Co4 Ni3 (space group Immm), (1 0 0) surface plane, film 4.9 angstroms in thickness by SevenNet-l3i5 (machine-learned potential) -> surface energy 2.68 J/m²
N3 Ti4 Zn1 (space group P63/mmc), substitutional C on the N site (CN) (site 2 of 2), 16.7% C substitution by HSE06 -> density of states within about 0.4 eV of the Fermi energy 0.366 states/eV per atom
Br2 Cd1 I2 Pb1 (space group C2/m), nanosheet, thickness 1 layer by N12 (remark: doubtful) -> directionally averaged hole effective mass (harmonic mean) 0.917 m_e
Co1 Ga1 Mo1 (space group F-43m), (1 1 0) surface plane, film 5.9 angstroms in thickness by GGA-PBEsol -> workfunction 4.51 eV
Hf2Si (space group I4/mcm) by GGA-PBEsol -> density of states within about 0.4 eV of the Fermi energy 0.465 states/eV per atom
Co1 Si3 Zr3 (space group C2/m) by OFR2 -> density of states within about 0.4 eV of the Fermi energy 0.546 states/eV per atom
Ag6 La7 Nd1 Rh2 (space group Fmm2) by HSE06 -> magnetic moment per atom 0.07 Bohr magnetons per atom
Ca2MgPAs (space group Cmc21), neutral As vacancy, 30-atom cell, from the pure elements by GGA-PBEsol -> formation energy E_f 3.81 eV
Ge2 Sb1 Se3 Y6 (space group P-1), substitutional I on the Se site (ISe) (site 2 of 2), 1-in-12 replacement by r²SCAN -> cell length a 4.186 Å, lattice parameter b 8.402 Å, lattice parameter c 9.358 Å, avg. dopant–NN distance (6 neighbors) 3.170 Å, volume change per atom 0.991 %
Ca1 Ge1 O6 Se1 (space group P312), (11-20) surface plane, film 4.9 angstroms in thickness by MS0 -> conduction band minimum below the vacuum level 3.37 eV
Co1 Cu1 Ni1 (space group P4/nmm) by PET-OMat-S (machine-learned potential) -> elastic modulus C44 110.7 GPa, Poisson's ratio (Voigt–Reuss–Hill average) 0.303, polycrystalline P-wave velocity 5.536 km s⁻¹, speed of sound (shear waves, polycrystal) 2.941 km s⁻¹, θD^el 438.6 K
Cs2MnF5 (space group P4/mmm), Mg substituting for Mn, 1 in 4 by r2SCAN+rVV10 (remark: not the ground state) -> substitutional energy -1.63 eV
B1 In1 P2 (space group R3m), substitutional S on the P site (SP) (next to 3 B), 25% S substitution by rev-vdW-DF2 -> density of states within about 0.4 eV of the Fermi energy 0.242 states/eV per atom
Al1 As4 Ga3 (space group P3m1) by PBE0@PBE -> calculated band gap 2.09 eV; vs lab value: Ga0.75Al0.25As (alloy, F-43m): band gap 1.81 eV (film, 300 K, direct, reflectivity)
Ag2 Hf1 Zr1 (space group P4mm), (1 1 0) surface plane, film 9.7 angstroms in thickness by GGA-PBEsol -> density of states within about 0.2 eV of the Fermi energy 0.740 states/eV per atom
wurtzite BeSe (space group P63mc) by MS2 -> optical transition energy (median) 7.150 eV
CoPt2Ni (space group R-3m) by GGA-PBEsol -> polycrystalline P-wave velocity 5.031 km s⁻¹, speed of sound (shear waves, polycrystal) 2.683 km s⁻¹, θD^el 379.2 K
CaNi2O5 (space group Pmmn), (100) surface, 7.2 Å film by r2SCAN+rVV10 (remark: doubtful: it includes the strain energy of another functional's geometry) -> surface energy 0.78 J/m²
iron difluoride (FeF2) (space group C2/m), (1 1 0) surface plane, film 12.0 angstroms in thickness by HSE06 (remark: not the ground state) -> largest atomic spin magnetic moment 3.674 μ_B
Cr1 N4 Ta1 W2 (space group P1), neutral W monovacancy (VW) (site 2 of 2), 32 atoms per supercell by GGA-PBEsol -> density of states within about 0.4 eV of the Fermi energy 0.337 states/eV per atom, spin polarisation near the Fermi level -3.18 %, cell spin magnetic moment 0.839 μ_B, largest atomic spin magnetic moment 2.197 μ_B
Pb3Sn3SeTe5 (space group P2/m), (110) surface, 3.9 Å film by r²SCAN -> calculated band gap 0.00 eV
Cl1 I2 Sc1 (space group C2/m), nanosheet, number of layers: 2 by rVV10 -> E_vac − E_VBM 6.36 eV
Ca1 Ge2 Pd4 (space group P42/mnm), (0 0 1) surface plane, film 3.9 angstroms in thickness by HSE06 -> density of states within about 0.2 eV of the Fermi energy 0.440 states/eV per atom
Ba2MgZnGe2 (space group C2/m) by SevenNet-0 (machine-learned potential) -> enthalpy of formation -0.51 eV/atom
Al3 As1 Sb2 (space group P63mc), (10-10) surface plane, film 3.7 angstroms in thickness by HSEsol -> E_vac − E_VBM 5.64 eV
TiMo3S8 (space group Pmm2), neutral S vacancy (site 1 of 4), 24-atom cell, from the pure elements by r2SCAN+D3(BJ)-ATM -> formation energy E_f 2.53 eV
Ge1 Te3 Ti1, substitutional P on the Te site (PTe) in a sheet, 1-in-24 replacement by MACE-MPA-0 (machine-learned potential) -> substitutional energy 0.28 eV
S1 Sb2 Sc3 (space group P-3m1), neutral S monovacancy (VS), 24 atoms per supercell by r²SCAN -> density of states within about 0.4 eV of the Fermi energy 0.390 states/eV per atom
Ca1 Ga4 O7 (space group C2/c), substitutional Pd on the Ga site (PdGa) (site 1 of 2), 12.5% Pd substitution by r2SCAN0 -> calculated maximum gap around the Fermi energy 3.885 eV, calculated HOMO-LUMO gap 3.885 eV, cell spin magnetic moment 1 μ_B, largest atomic spin magnetic moment 0.566 μ_B
Au1 In1 Pd1 (space group R-3m), (11-20) surface plane, film 8.8 angstroms in thickness by HSE06 -> workfunction 4.34 eV
Li1 N2 U1 (space group I41/amd), (0 0 1) surface plane, film 13.8 angstroms in thickness by GGA-PBEsol -> surface energy 0.92 J/m²
orthorhombic ruthenium diboride, (1 1 0) surface plane, film 4.9 angstroms in thickness by BLYP (remark: doubtful: it includes the strain energy of another functional's geometry) -> surface energy 1.66 J/m²